Simulation summary

According to r2SCAN, the 237Np Mössbauer parameters of KNaNpBr$_6$ in P-31c has a Np Mössbauer isomer shift with respect to NpAl$_2$ of -2 mm/s. According to r2SCAN+rVV10, B$_3$N$_3$H$_3$F$_3$ in R-3c has a hole mass parallel to the c-axis of 1.2 m0. At the r2SCAN level, LaYSbO$_2$ in I4mm shows a magnitude of C$_Q$(O) of 0.790 MHz and a frequency of the uppermost O NQR line of 0.230 MHz. At the r2SCAN level, six-layer hexagonal BaRuO$_3$ shows a mean Bader charge on barium atoms of 1.61 e, a mean Bader charge on ruthenium atoms of 1.79 e and a mean Bader charge on oxygen atoms of -1.13 e. According to r2SCAN+rVV10 shifted to the HSE06 gap, TlTaSe3 in Pnma has a calculated onset–gap separation (E$_{onset}$ − E$_{gap}$) of 0.19 eV, an energy at which direct absorption first reaches 10 per micrometre of 1.05 eV, a direct optical absorption coefficient α at λ = 589 nm of 8.6 per μm and a theoretical maximum power conversion efficiency of a 0.5 μm thick solar cell from direct absorption of 18.1 %. At the r2SCAN level, Mg$_{14}$VSn in Amm2 shows a max. atomic-sphere spin moment m$_s$ of 3.00 μB. At the HSE06 level, KZnVCl$_6$ in C2/c shows a calculated VBM–CBM gap of 3.02 eV. At the r2SCAN+rVV10 level, C9H5ClINO in P21/c shows a mean Bader charge on carbon atoms of 0.10 e, a mean Bader charge on hydrogen atoms of 0.07 e, a mean Bader charge on oxygen atoms of -0.76 e, a mean Bader charge on nitrogen atoms of -0.57 e, a mean Bader charge on iodine atoms of 0.29 e and a mean Bader charge on chlorine atoms of -0.18 e. According to r2SCAN, Ba$_2$SrAu$_3$ in P-3m1 has an average Bader volume per Ba atom of 26.9 Å3, an average Bader volume per Sr atom of 20.5 Å3 and an average Bader volume per Au atom of 36.1 Å3. According to r2SCAN, TaCo$_2$B$_2$ in I4/mmm has a real part of the dielectric constant at a wavelength of 633 nm of -1.7 and an optical dielectric constant (imaginary part, 633 nm) of 23. According to r2SCAN shifted to the HSE06 gap, CaPdF$_4$ in P2$_1$/c has an index of refraction at 589 nm along a principal axis tilted 10° from a of 1.61, a refractive index n for 589 nm light polarised almost normal to the a–b plane of 1.69 and an index of refraction for b-polarized light (589 nm) of 1.69. At the r2SCAN+rVV10 level, RbScP2S7 in C2 shows an energy offset between the first and second valence bands of 0.22 eV. At the r2SCAN+rVV10 level, Rb$_2$KAg$_3$As$_2$ in R-3m shows a distance between the nearest silver and arsenic atoms of 2.55 Å, a distance between the nearest rubidium and arsenic atoms of 3.38 Å and a distance between the nearest rubidium and potassium atoms of 3.87 Å. At the r2SCAN level, CuZn$_6$Al$_2$ in C2/m shows a small-sphere absorption in water over the 400–700 nm range of 6.8 μm²/μm³ and a small-sphere absorption in water over the 700–1350 nm range of 2.4 μm²/μm³. At the r2SCAN level, Nb$_5$Si$_2$As in I4/mcm shows a small-sphere absorption in water over the 400–700 nm range of 15 μm²/μm³ and a small-sphere absorption in water over the 700–1350 nm range of 5.5 μm²/μm³. According to r2SCAN, LaF$_3$ in P-3c1 has a m$_e$* (∥ ab) of 46 m0. At the r2SCAN level, CaRh$_2$Ge$_2$ in P4/nmm shows a real part of the dielectric constant at a wavelength of 633 nm of -9.7 and an optical dielectric constant (imaginary part, 633 nm) of 13. At the r2SCAN+rVV10 level, Sr$_3$S$_2$I$_2$ in C2/m shows a hole mass 2° off the bc-plane normal of 0.98 m0, a b-axis hole effective mass of 1.5 m0 and a m$_h$ at 2° to [001] of 3.7 m0. At the r2SCAN+U level, TlMgPuCl$_6$ in P-31c shows a distance between the nearest magnesium and chlorine atoms of 2.52 Å, a distance between the nearest plutonium and chlorine atoms of 2.74 Å and a distance between the nearest thallium and chlorine atoms of 3.22 Å. According to r2SCAN, Ni$_3$Ga$_2$Al$_2$ in R-3m has a distance between the nearest nickel and gallium atoms of 2.41 Å and a distance between the nearest nickel and aluminum atoms of 2.42 Å. According to r2SCAN+rVV10, CsCdInCl$_6$ in P312 has an energy offset between the first and second valence bands of 0.00 eV. At the r2SCAN level, Y2Os2Ge2B in C2/m shows an ε$_2$^inter(3 eV) of 14 and an ε$_2$^inter(5 eV) of 9.8. According to r2SCAN, RhIr$_2$Pt in R3m (remark: metallic, and in good metals electrons carry most of the heat) has a B/G of 1.99, a longitudinal speed of sound of 5.22 km/s, a transverse elastic wave velocity v$_t$ of 2.86 km/s, an average sound speed v$_{avg}$ of 3.19 km/s, a characteristic Debye temperature Θ of 391 K and a lower limit of lattice thermal conductivity of 1.0 W m-1 K-1. At the r2SCAN level, TbCoSi in P4/nmm shows a G of 57.6 GPa, a Young's modulus (Y) of 144 GPa, a Poisson's ratio (μ) of 0.25, a crystal density of 7.74 g/cc, a hydrostatic bulk modulus of 93.8 GPa and an A$_U$ of 0.88.